According to MACE-MPA-0 (machine-learned potential), a neutral Sr vacancy in SrCa2WN4 [Pmn21] (32-atom cell, from the pure elements) has a formation energy of 3.86 eV.

According to DFT-PBEsol, neutral He in an interstitial position (He_i) in cubic barium fluoride [Fm-3m, cubic] (24-atom cell, Ba-rich) has a formation energy of 0.15 eV.

At the PET-OMAD-S (machine-learned potential) level, a neutral Ga vacancy (site 4 of 4) in Ga4AlAsSb4 [Cm] (30-atom cell, from the pure elements) shows a formation energy of 1.98 eV.

According to r2SCAN+rVV10, a neutral Ge-on-Ni antisite (12-fold site) in Ni6Zn2Ge [P-62m] (27-atom cell, from the pure elements) (remark: doubtful: it includes the strain energy of another functional's geometry) has a formation energy of 0.26 eV.

According to PET-OMat-S (machine-learned potential), the neutral Nb vacancy (V_Nb) (next to 1 C and 5 N) in Nb3CN2 [Cmc2_1, orthorhombic] (24-atom cell, from the pure elements) has a formation energy of 2.46 eV.

According to DFT-PBEsol, neutral antisite Hf on the Mg sublattice (Hf_Mg) (site 1 of 3) in Mg5HfAu6 [P-1, triclinic] (24-atom cell, from the pure elements) has a formation energy of 0.50 eV.

According to SevenNet-l3i5 (machine-learned potential), neutral antisite Hg on the Se sublattice (Hg_Se) in Cd3HgS3Se [Amm2, orthorhombic] (32-atom cell, from the pure elements) has a formation energy of 2.22 eV.

At the PET-OMat-S (machine-learned potential) level, a neutral Se-on-Hg antisite (site 3 of 3) in CdHg6ZnSe8 [P-42m] (32-atom cell, from the pure elements) shows a formation energy of 1.49 eV.

According to r2SCAN+rVV10, a neutral F interstitial in MnTe2S6 [C2/m] (27-atom cell, from the pure elements) (remark: doubtful: a reported test of magnetic order or of stability may not show what is said of it) has a formation energy of -1.80 eV.

According to DFT-HSE06, neutral antisite Rh on the Pd sublattice (Rh_Pd) in RhPdZnGa [P4mm, tetragonal] (32-atom cell, from the pure elements) (remark: doubtful: it includes the strain energy of another functional's geometry) has a formation energy of -0.25 eV.

According to DFT-r2SCAN, a neutral Se-on-Pd antisite in PdCu2Se4 [Imma] (28-atom cell, from the pure elements) has a formation energy of 1.71 eV.

At the DFT-r2SCAN level, a neutral S-on-Se antisite (site 1 of 4) in CdHg7S4Se4 [Pm] (32-atom cell, from the pure elements) shows a formation energy of 0.06 eV.

At the DFT-PBEsol level, a neutral Al-on-Cu antisite in AgCuAl6 [Fm-3m] (32-atom cell, from the pure elements) (remark: doubtful) shows a formation energy of -0.01 eV.

According to DFT-PBEsol, a neutral Al-on-Y antisite in YGa2AlN4 [Pmm2] (32-atom cell, from the pure elements) has a formation energy of -0.01 eV.

At the mBEEF level, the neutral K vacancy (V_K) in KInTe2 [I4/mcm, tetragonal] (32-atom cell, from the pure elements) (remark: doubtful: it includes the strain energy of another functional's geometry) shows a formation energy of 2.98 eV.

According to r2SCAN+rVV10, a neutral Zn-on-Sn antisite (site 2 of 3) in Sr2CaZn3Sn4 [P-4m2] (30-atom cell, from the pure elements) (remark: doubtful: it includes the strain energy of another functional's geometry) has a formation energy of 0.41 eV.